Q: What does MACE-MPA-0 (machine-learned potential) give for Zn4AlGa3O10 (space group Fmm2)?
A: The formation enthalpy is -1.78 eV per atom.